When tetragonal Cu1 Pd2 Sc1 (I4/mmm) is calculated with r2SCAN+SOC, the ΔHf is -0.70 eV/atom. We ran r2SCAN+D3(BJ)-ATM on orthorhombic Cu3Ge (uniaxial strain ε = -1.5% along [001]) and found that its cell volume per atom is 12.2 Å^3/atom. We ran r2SCAN+D4 on fluorite-type MgF2 (Fm-3m) (remark: doubtful: it includes the strain energy of another functional's geometry) and found that its energy difference ΔE vs. the rutile-type polymorph is 167.2 meV per atom. When CsRb2At3 (P-3m1) (+1% biaxial strain in the (0001) plane, other dimensions held) is calculated with DSH, the calculated electronic band gap is 5.47 eV. When Cs2HgS2 (I4/mmm) is calculated with PBEsol, the bulk modulus is 14 GPa. We ran HSE12s on rhombohedral Ge2 Mn1 Se4 (R-3m) (under an applied pressure of 1 GPa) and found that its maximum atom-resolved spin moment is 4.381 Bohr magnetons. We ran r²SCAN on tetragonal Ir1 Mo1 Zn1 (P4mm) and found that its c-axis resistivity–mean free path product is 33.30 10⁻¹⁶ Ω m². When CoPt2Ni (P2/m) is calculated with WC, the calculated electronic band gap is 0.00 eV. We ran HSE06 on LaMo2Si2C (P4/mmm) (+2.4% uniaxial strain along [110], other dimensions held) (remark: without LO-TO splitting) and found that its top zone-centre optical mode is 493 cm^-1. When monoclinic Hf1 S3 (P21/m) (uniaxial strain ε = +1% along [100]) is calculated with r2SCAN+D3(BJ) (remark: without LO-TO splitting), the top zone-centre optical mode is 535 cm^-1. In experiments on unstrained Hf1 S3 (P21/m), the highest zone-centre phonon is 524 cm⁻¹ (298 K, Ag mode, Raman). When tetragonal Cu1 Mg1 Zn2 (P4/mmm) is calculated with PBEsol, the elastic stiffness constant C13 is 73.47 GPa, the elastic stiffness constant C33 is 80.76 GPa, the elastic stiffness constant C44 is 68.88 GPa, the Drude plasma energy ħω_p averaged over directions is 7.862 eV, the ħω_p,ab is 8.037 eV and the bare c-axis plasma frequency ωp,c is 7.502 eV. When CdInAsS (R3m) is calculated with sX-LDA, the calculated minimum vertical band gap is 0.640 eV. We ran WC on Ca2GeAl (Cmcm) and found that its calculated electronic band gap is 0.00 eV. We ran r²SCAN on rock-salt LaP (Fm-3m) and found that its modulus of rigidity (Hill average) is 47.72 GPa, its Hill Young's modulus EH is 118.4 GPa, its elastic stiffness constant C11 is 168.3 GPa, its elastic stiffness constant C12 is 30.11 GPa, its elastic stiffness constant C44 is 37.10 GPa and its maximum phonon frequency at Γ (simulation cell) is 222.4 cm^-1. When Al4P3As (R3m) (at 8 GPa) is calculated with PET-OMAD-S+D3(BJ) (machine-learned potential), the direction-averaged lattice contribution to the thermal conductivity at 300 K is 23.23 W/(m K), the in-plane (⊥ c) lattice thermal conductivity at 300 K is 27.42 W/(m K) and the average lattice thermal conductivity of the isotopically pure crystal at 300 K is 23.23 W/(m K). We ran PET-OMAD-S (machine-learned potential) on Au2CuSn (R3m) and found that its cell volume per atom is 18.4 Å^3/atom. We ran RPA@r2SCAN on trigonal Br1 Ca2 Cl1 H2 O2 (P3m1) and found that its ΔHf is -2.28 eV/atom. We ran PET-OMat-S (machine-learned potential) on trigonal Al1 Ga1 N3 Sc1 (P3m1) (uniaxial strain ε = -1% along [1-100]) and found that its direction-averaged lattice contribution to the thermal conductivity at 300 K is 7.149 W/(m K), its in-plane (⊥ c) lattice thermal conductivity at 300 K is 7.945 W/(m K), its lattice thermal conductivity κL along c at 300 K is 5.556 W/(m K) and its average lattice thermal conductivity of the isotopically pure crystal at 300 K is 7.166 W/(m K). When rhombohedral Pd1 Y1 Zn4 (R3m) is calculated with r2SCAN+SOC, the DOS within ~0.2 eV of EF is 0.493 states/eV per atom. When trigonal Ac1 Hg1 I1 O6 (P312) (+3% (0001) biaxial strain, out-of-plane dimension fixed) is calculated with DD-PBE0+SOC, the calculated minimum vertical band gap is 3.635 eV. When cubic ordered Hg0.25Zn0.75Se (P-43m) is calculated with Stillinger-Weber (force field), the lowest optical-branch frequency at the BZ center (negative for an imaginary mode) is 81.51 cm^-1. When trigonal C1 Hf1 N5 Ti5 (P3m1) is calculated with PBEsol, the bulk modulus is 287 GPa. When trigonal As4 Be5 Ca1 (P-3m1) is calculated with HSEsol, the calculated electronic band gap is 0.86 eV. We ran PBEsol on cubic Ag4 Si1 (Im-3m) and found that its lowest optical-branch frequency at the BZ center (negative for an imaginary mode) is -50.47 cm^-1. When rhombohedral ordered Mg0.8Zn0.2S0.6Se0.4 (R3m) (under biaxial strain of +1% in the (0001) plane) is calculated with LDA+U, the E_strained − E_unstrained is 1.458 meV per atom and the ⟨σ∥⟩ (tension positive) is 1.067 GPa. When tetragonal Ag2 Cu2 Te4 Ti1 (I-42m) is calculated with PET-MAD-S 1.6 (machine-learned potential), the lowest optical-branch frequency at the BZ center (negative for an imaginary mode) is 43.74 cm^-1. We ran HSE06 on monoclinic ordered Sc0.25In0.25Al0.5N (P2/m) (under biaxial strain of -1% in the (001) plane) and found that its calculated minimum vertical band gap is 3.172 eV. When tetragonal ordered Cd2As0.5P0.5At (I-4) is calculated with PET-MAD-S 1.6+D3(BJ) (machine-learned potential), the shear sound speed (polycrystalline) is 1.207 km/s and the Debye temperature (elastic) is 126.0 K. We ran HISS on tetragonal As1 Cu1 Ga2 S2 (I-4m2) and found that its electron effective mass m* is 0.19 m_0. We ran LDA (VWN) on tetragonal Ag2 Au1 In1 (P4/mmm) and found that its DOS within ~0.2 eV of EF is 0.286 states/eV per atom and its mean Fermi speed is 11.74 10⁵ m/s. When monoclinic Hf1 O6 Zr2 (Cm) is calculated with r²SCAN (remark: doubtful), the hole effective mass mh* harmonically averaged over directions is 1.961 m_0. When tetragonal Cd1 N2 Si1 (I-42d) (under an applied pressure of 15 GPa) is calculated with WC, the calculated electronic band gap is 2.13 eV.